{"formula": "N(CH3)3 release from AlH3(N(CH3)3)* on Mo(110) precovered with 8.0 Cl per nm², leaving AlH3* and N(CH3)3*", "case": "cell cross-section 1.12 nm^2", "xc": "optB88-vdW//rev-vdW-DF2", "remark": "the same calculation in rev-vdW-DF2 missed its lab check on clean surfaces' barriers; the barrier may be too high, as the path starts above the reactants' lowest state; the layer rearranges into a higher form than its reference, and a lower one may exist; only an estimate, as no saddle converged", "Ea,app (from the gas-phase reactant) [eV]": 0.49}
{"formula": "HCHO* dissociation to HCO* and H* on Ru(0001) with 1.9 preadsorbed methylcyclopentadienyl groups per nm²", "case": "cell cross-section 1.59 nm^2", "xc": "r2SCAN+rVV10//rev-vdW-DF2", "remark": "the same calculation in rev-vdW-DF2 missed its lab check on clean surfaces' barriers; any barrier to entering the layer is left out", "Ea,app (from the gas-phase reactant) [eV]": -1.52}